{"formula": "ScPb2SbO6", "sg": "Imm2, #44", "xc": "r²SCAN", "calculated band gap [eV]": 3.28}
{"formula": "Zr6AlSiC4", "sg": "P-6m2", "case": "on the lattice of Ti6AlSiC4", "xc": "GGA-PBE", "average nearest-neighbor distance [Å]": 2.246, "d_avg (Zr site to first-shell neighbours) [Å]": 2.186}
{"formula": "PbTi2SnO6", "sg": "P4mm", "xc": "MACE-MPA-0 (machine-learned potential)", "remark": "doubtful: it relaxed to a cell whose proportions differ from the given one's by over 8%", "bulk modulus [GPa]": 68}
{"formula": "Cu3PTe4", "sg": "I-42m, #121", "xc": "GGA-PBEsol", "cell volume per atom [A^3/atom]": 25.0}
{"formula": "Ti3Ta3Al2C4", "sg": "P-3m1, #164", "xc": "PET-OMat-S (machine-learned potential)", "remark": "without LO-TO splitting", "top zone-centre optical mode [cm^-1]": 644}
{"formula": "Ta4VCN4", "sg": "Cm, #8", "case": "ε_[001] = +1.5%, uniaxial", "xc": "r²SCAN", "cell volume per atom [A^3/atom]": 10.6}
{"formula": "SrPbNb2O6", "sg": "I-42m, #121", "xc": "MACE-MPA-0 (machine-learned potential)", "cell volume per atom [A^3/atom]": 13.7}
{"formula": "BVO4", "sg": "I-4", "xc": "vdW-DF", "remark": "doubtful", "average electron effective mass [m_0]": 2.89}